First-principles data

Task: estimate the DFT (r2SCAN) result for a neutral V_Se center (site 4 of 4) in CsCr5Se8 (cesium chromium selenide) (C2/m) (28-atom supercell).
Answer: mean outward shift of the defect site's first shell of neighbours 0.129 Å and largest shift of a host atom 0.196 Å

Q: What does DFT (r2SCAN) give for a neutral V_O center (site 1 of 2) in NaScPb2O6 (sodium scandium lead oxide) (R3) (30-atom supercell)?
A: The mean outward shift of the defect site's first shell of neighbours is 0.077 Å and the largest shift of a host atom is 0.486 Å.

Task: estimate the DFT (r2SCAN) result for a neutral Pd vacancy in La2Pt3PdSn2 (P3m1) (32-atom cell).
Answer: mean outward shift of the defect site's first shell of neighbours -0.017 Å and largest shift of a host atom 0.156 Å

Q: What does DFT (PBEsol) give for a neutral V_Np center in NpH3 (neptunium hydride) (P-3m1) (48-atom supercell)?
A: The mean outward shift of the defect site's first shell of neighbours is -0.030 Å and the largest shift of a host atom is 1.812 Å.